We ran r2SCAN ΔSCF on Pb on Cd's site in zinc-blende CdTe (space group F-43m) (charge +2, atom: Cd with 4 Te at 2.81 to 2.93 Å, 4.7 Å from the defect) (remark: such values missed their lab check, which had only other elements; less sure, as charge may have moved towards the hole) and found that its core-level Cd 3d binding-energy shift (relative to the perfect crystal) is 0.53 eV and its final-state (screening) part of the Cd 3d shift (relative to the perfect crystal) is -0.03 eV.